Calculated properties

crystal	space group	case	functional	remark	result
La₂NiSb	Pnma, orthorhombic	uniaxially strained by -2% along [001]	HSE06	-	computed band gap 0.00 eV
GeIn₄Sc₅	P4/mmm, tetragonal	-	LDA	-	density of states within about 0.2 eV of the Fermi level 1.080 states/eV per atom
Cs2PdF6	Fm-3m	-	vdW-DF	doubtful	hole mass (harmonic mean over directions) 5.046 m_e
BaCuZn₂	Cmcm, orthorhombic	+1% (100) biaxial strain	PBEsol	doubtful: the average over energy may be far from the value at the Fermi level itself, and can even change the other way	density of states within about 0.2 eV of the Fermi level 0.485 states/eV per atom
Ti2NiLi5	I4/mmm	-	LDA	doubtful: it includes the strain energy of another functional's geometry	energy of formation 0.27 eV per atom
Fe₇O₁₂Si₂	C2/c, monoclinic	-	LAK	-	net moment 1.43 μB per atom
ZrSe3	Cmcm	-3% biaxial strain in the (010) plane, other dimensions held	r2SCAN+D3(BJ)	-	density of states within about 0.2 eV of the Fermi level 0.068 states/eV per atom; energy relative to the unstrained cell 20.34 meV/atom; mean in-plane stress, positive in tension -4.443 GPa
Ge₇PbSeTe₇	Cm, monoclinic	uniaxially strained by -3% along [100]	r2SCAN	doubtful: the cell's symmetry or starting geometry may have kept it from a lower structure	hole mass (harmonic mean over directions) 0.301 m_e; energy relative to the unstrained cell 3.198 meV/atom; uniaxial stress, positive in tension 0.797 GPa